Q: What does r2SCAN+rVV10 give for rhombohedral KYS2 (0001)/hexagonal molybdenum ditelluride (0001)?
A: The separation work is 0.209 J m-2, the shortest interfacial contact distance is 3.45 angstrom and the interfacial dipole energy is -1.84 eV.

Task: estimate the r2SCAN result for a film of Er3Si5 on germanium (001).
Answer: interfacial energy σ 0.113 J m-2

Q: What does r2SCAN+rVV10 give for P63/mmc Mg(10-10) on 4H SiC(10-10), fit 3?
A: The shortest interfacial contact distance is 2.26 angstrom and the interfacial dipole energy is -0.920 eV.

Task: estimate the r2SCAN+rVV10 result for a gold (111) coating on lanthanum scandate (100).
Answer: film–substrate separation 2.14 angstrom

Q: What does r2SCAN+rVV10 give for Fm-3m TbTe(100) on Fm-3m Cu(100), fit 4?
A: The separation work is 1.82 J m-2, the shortest interfacial contact distance is 2.63 angstrom and the work function of TbTe minus that of Cu is -1.63 eV.

Q: What does r2SCAN+rVV10 give for face-centered cubic gold (111)/monoclinic LSO (11-1)?
A: The shortest interfacial contact distance is 2.25 angstrom and the interfacial dipole energy is 1.17 eV.

Q: What does r2SCAN+rVV10 give for fcc copper (100)/cubic barium stannate (100) (remark: this method failed a lab check: work of separation)?
A: The separation work is 1.86 J m-2.

Task: estimate the r2SCAN+rVV10 with HSE06 band edges result for the face-centered cubic aluminum (111)/trigonal CaMg2Bi2 (0001) interface (remark: this method failed a lab check: a barrier's change between two metals on one substrate).
Answer: electron barrier height 0.542 eV

Task: estimate the HSE06 + spin-orbit coupling result for the gallium antimonide/In0.5625Al0.3125Ga0.125As0.5Sb0.5 interface (substrate: GaSb(001)).
Answer: Ec(In0.5625Al0.3125Ga0.125As0.5Sb0.5) - Ec(GaSb) -0.206 eV, Ev(GaSb) - Ev(In0.5625Al0.3125Ga0.125As0.5Sb0.5) 0.359 eV, calculated bandgap of GaSb 0.589 eV and calculated bandgap of In0.5625Al0.3125Ga0.125As0.5Sb0.5 0.742 eV

Q: What does r2SCAN+rVV10 give for C2/m In2Si2O7(110) on P-3m1 MgBr2(0001)?
A: The separation work is 0.295 J m-2, the shortest interfacial contact distance is 3.06 angstrom and the interfacial dipole energy is 0.621 eV.

Q: What does r2SCAN+rVV10 with HSE06 band edges give for R-3m KPrO2(10-14) on Fm-3m SrTe(100) (remark: 4f levels left out)?
A: The Ev(KPrO2) - Ev(SrTe) is -1.56 eV and the Ec(KPrO2) - Ec(SrTe) is 1.26 eV.

Task: estimate the r2SCAN+rVV10 result for the (0001) surface of HgGa4Sb4Te (R3m) (remark: may be polar).
Answer: surface energy per unit area 0.5 J m-2

Task: estimate the r2SCAN+rVV10 result for cubic LaZn (110)/hexagonal Nb3Te4 (10-10).
Answer: shortest interfacial contact distance 2.62 angstrom

Task: estimate the r2SCAN+rVV10 result for P63/mmc Hf(10-10) on P42/mnm Bi2MgO6(100) (remark: this method failed a lab check: work of separation).
Answer: separation work 10.6 J m-2

Q: What does r2SCAN with HSE06 band edges give for a film of Y3Si5 on germanium (111)?
A: The electron barrier height is 0.108 eV and the hole barrier height is 0.545 eV.

Q: What does r2SCAN+rVV10 give for Sc4GaTe3 (Pm-3m)?
A: The cell volume per atom is 24 Å3/atom.

Q: What does r2SCAN+rVV10 give for R-3m BaSiF6(11-20) on Fm-3m KBr(100)?
A: The separation work is 0.291 J m-2, the shortest interfacial contact distance is 2.66 angstrom and the interfacial dipole energy is 0.294 eV.

Task: estimate the r2SCAN+rVV10 with HSE06 band edges result for P-4m2 AlInAs2(100) [zincblende (110)] on I4/mmm Rb2CaH4(001).
Answer: Ev(AlInAs2) - Ev(Rb2CaH4) 1.88 eV and Ec(AlInAs2) - Ec(Rb2CaH4) -1.15 eV

Task: estimate the r2SCAN+rVV10 with HSE06 band edges result for Fd-3m LaPt2(110) on F-43m ZnSe(110) (remark: this method failed a lab check: a barrier's change between two metals on one substrate).
Answer: electron barrier height 0.903 eV and hole barrier height 1.44 eV

Task: estimate the r2SCAN+rVV10 result for P4/mmm TiAl(101) on P63/mmc Co(0001).
Answer: separation work 4.39 J m-2, shortest interfacial contact distance 2.33 angstrom and work function of TiAl minus that of Co -0.646 eV

Q: What does r2SCAN give for MnCoNiSn (P4/nmm)?
A: The formation energy from the elements is -0.2 eV per atom.

Q: What does r2SCAN give for a film of a-Zr0.7Be0.3O1.7 on 4H-SiC (remark: a learned potential made the glass)?
A: The density of the dielectric is 4.81 g cm⁻³ and the electronic dielectric constant of the gate insulator is 4.16.

Q: What does r2SCAN+rVV10 with HSE06 band edges give for Pm-3m BaSnO3(110) on P-4m2 InGaAs2(112) [zincblende (110)], fit 3?
A: The Ev(BaSnO3) - Ev(InGaAs2) is -3.11 eV and the Ec(BaSnO3) - Ec(InGaAs2) is -1.08 eV.

Q: What does r2SCAN+rVV10 give for a CuPd (110) coating on corundum-structured alumina (11−20)?
A: The film–substrate separation is 1.75 angstrom.

Task: estimate the HSE06 + spin-orbit coupling result for the MgxZn1−xO (x = 0.25)/zinc oxide interface (substrate: Mg0.3125Zn0.6875O(0001)) (remark: this method failed a lab check: barrier for holes).
Answer: Ev(Mg0.25Zn0.75O) - Ev(ZnO) -0.203 eV

Q: What does r2SCAN+rVV10 give for a titanium nitride (001) coating on yttrium orthoaluminate (100)?
A: The film–substrate separation is 2.05 angstrom.

Q: What does r2SCAN+rVV10 with HSE06 band edges give for Pm-3m TmAu(110) on Pbcn CaB2O4(001) (remark: this method failed a lab check: a barrier's change between two metals on one substrate; 4f levels left out)?
A: The electron barrier height is 1.81 eV and the hole barrier height is 5.41 eV.

Q: What does r2SCAN+rVV10 with HSE06 band edges give for a monoclinic strontium metaniobate (101)/tetragonal copper indium diselenide (101) heterostructure?
A: The Ev(SrNb2O6) - Ev(CuInSe2) is -3.68 eV and the Ec(SrNb2O6) - Ec(CuInSe2) is 0.0906 eV.

Task: estimate the r2SCAN+rVV10 with HSE06 band edges result for an orthorhombic AlGaN2 (100) [wurtzite (11-20)]/orthorhombic InGaN2 (010) [wurtzite (10-10)] heterostructure.
Answer: Ev(AlGaN2) - Ev(InGaN2) -0.356 eV and Ec(AlGaN2) - Ec(InGaN2) 2.44 eV

Q: What does r2SCAN+rVV10 give for tetragonal molybdenum disilicide (110)/tetragonal zinc silicon arsenide (110) (remark: this method failed a lab check: work of separation)?
A: The separation work is 1.63 J m-2.

Task: estimate the r2SCAN result for a Ni3Zn/a-Al2O3 gate stack (remark: a learned potential made the glass).
Answer: electrode work function (WF) after interface cleavage 4.31 eV and unrelaxed work of adhesion 1.35 J m-2

Q: What does r2SCAN give for a Ta3Si/a-HfSiO4 gate stack (remark: a learned potential made the glass)?
A: The electrode work function (WF) after interface cleavage is 4.13 eV and the unrelaxed work of adhesion is 1.60 J m-2.